{"formula": "ordered Mg0.5Zn0.5SnSe1.5Te0.5", "sg": "#8", "xc": "HSE06", "remark": "doubtful: the cell and its end members may not have kept one structure", "ΔH_mix relative to Mg2Sn2Se3Te (Cm) and Zn2Sn2Se3Te (Cm) [meV per atom]": 3.313}